Computed values

We ran GGA-PBEsol on Ru3GaGe2 (P6/mmm) (remark: without LO-TO splitting) and found that its ω_max(Γ) is 290 cm^-1.
We ran SevenNet-0 (machine-learned potential) on Fe3Pt2PdNi2 (Pmmm) (remark: doubtful: it relaxed to a cell whose proportions differ from the given one's by over 8%; without LO-TO splitting) and found that its ω_max(Γ) is 242 cm^-1.
We ran PET-OMat-S (machine-learned potential) on Ni2CuGa (P4/mmm) (remark: without LO-TO splitting) and found that its ω_max(Γ) is 267 cm^-1.
We ran GGA-PBEsol on Sc3Ag2In (P4/mmm) (remark: without LO-TO splitting) and found that its ω_max(Γ) is 217 cm^-1.
When AuAsSe4 (C2/c) is calculated with SevenNet-l3i5 (machine-learned potential) (remark: doubtful: it relaxed to a cell whose proportions differ from the given one's by over 8%; without LO-TO splitting), the ω_max(Γ) is 231 cm^-1.
When Nb5MoCo4 (P4/mmm) is calculated with MACE-MPA-0 (machine-learned potential) (remark: without LO-TO splitting), the ω_max(Γ) is 220 cm^-1.
When Pt5Ni2Si2Ge2 (P3m1) is calculated with PET-OMat-S (machine-learned potential) (remark: without LO-TO splitting), the ω_max(Γ) is 364 cm^-1.
When TiW3Co8 (P-4m2) is calculated with GGA-PBEsol (remark: without LO-TO splitting), the ω_max(Γ) is 417 cm^-1.
When NiAgIr6 (P4/mmm) is calculated with HSE06 hybrid DFT (remark: without LO-TO splitting), the ω_max(Γ) is 234 cm^-1.
We ran GGA-PBEsol on Mg3Ni2In2 (R-3m) (remark: without LO-TO splitting) and found that its ω_max(Γ) is 306 cm^-1.
When Co4Al3Ni (Immm) is calculated with EAM (force field) (remark: without LO-TO splitting), the ω_max(Γ) is 357 cm^-1.
We ran PET-OMat-S (machine-learned potential) on Y2Fe8SiGe (Immm) (remark: without LO-TO splitting) and found that its ω_max(Γ) is 370 cm^-1.
We ran DFT-LDA on PtSeO4 (Cmcm) (remark: without LO-TO splitting) and found that its ω_max(Γ) is 778 cm^-1.
We ran GGA-PBEsol on SrPd3B (Imma) (remark: without LO-TO splitting) and found that its ω_max(Γ) is 536 cm^-1.
When CFN (Pmmn) (pressurized to 1.5 GPa) is calculated with PBEsol+D3(BJ) (remark: without LO-TO splitting), the ω_max(Γ) is 2283 cm^-1.
We ran PET-OMat-S (machine-learned potential) on Li2NiIn (F-43m) (remark: without LO-TO splitting) and found that its ω_max(Γ) is 403 cm^-1.